Calculated properties

At the HSE level, tin dibromide in #62 shows a calculated min. direct gap of 3.17 eV. Measurements on it find a band gap of 3.4 eV.